Calculated properties

Task: estimate the GGA-PBEsol result for the (100) surface of Fe5Ir (space group Cmmm) (8.1 Å film).
Answer: magnetic moment 2.27 Bohr magnetons per atom

Q: What does vdW-DF2 give for MnNi4 (space group #12)?
A: The magnetic moment is 0.72 Bohr magnetons per atom.
When Ni0.8Mn0.2 (alloy) is measured, the saturation moment per atom is 0.43 μB (96 K, at elevated temperature, not extrapolated to 0 K, magnetization).

Task: estimate the r2SCANh result for Rb2MgCrH6 (space group #164).
Answer: magnetic moment 0.20 Bohr magnetons per atom

Task: estimate the r2SCAN meta-GGA result for the (001) surface plane of CoPd2 (space group #71) (16.2-Å-thick slab).
Answer: magnetic moment 0.94 Bohr magnetons per atom